Computed values

At the optB88-vdW//rev-vdW-DF2 level, the dissociation step *MoO(OH)I2 → *MoOI2 + *OH on the (110) facet of Mo (remark: the same calculation in rev-vdW-DF2 missed its lab check; further bonds break past the saddle) shows a barrier height from the adsorbed reactant to the transition state of 0.47 eV. According to HSE06 on r²SCAN geometries, a Ga atom (bonded to 4 O; 3.87 Å from the defect) at an O vacancy (charge 0; the missing O was bonded to 4 Ga; nearest metals Ga at 1.5 Å, Ga at 1.8 Å, Ga at 2.3 Å, Ga at 2.3 Å and Ga at 3.4 Å) in amorphous-phase Ga2O3 (remark: such values missed their lab check; a learned potential made the glass) has a ⁷¹Ga quadrupolar coupling constant C_Q of 14.0 MHz. At the transition-state theory on optB88-vdW//r²SCAN+rVV10 (no better than guessing on published processes) level, the initial uptake of Hf(NO3)4 after the inhibitor bis(dimethylamino)dimethylsilane (100 Pa; a full layer wherever it stays) on pristine W(110) compared with an amorphous Si3N4 surface carrying 4.3 NH2 and 4.3 NH groups per nm² (precursor pressure at the surface 10 Pa) (remark: r2SCAN+rVV10 missed its lab check on sticking probabilities; first steps on ideal surfaces, not a film's selectivity; one patch of a glass that a learned potential made; the slab has a lower form; this approach missed its lab check on selectivity; uptake on Si3N4 may be too high; uptake on W(110) may be too high) shows a lg of the substrate-to-substrate uptake rate ratio, W(110) divided by Si3N4, T = 150 °C of 0.0, a lg of the substrate-to-substrate uptake rate ratio, W(110) divided by Si3N4, T = 250 °C of 0.5 and a lg of the substrate-to-substrate uptake rate ratio, W(110) divided by Si3N4, T = 350 °C of 1.4. According to r²SCAN with HSE06 band edges + a hydrogenic model with r²SCAN's band mass, a substitutional Ti impurity at the In site in w-InN (for atomic reservoirs at Δμ(Ti) = -3.77 eV and Δμ(In) = 0 eV, zero being the pure element) (remark: an unsure finite-size correction; not checked against measurements) has a ΔEf(q = 0) with the Fermi energy at the VBM of -0.50 eV.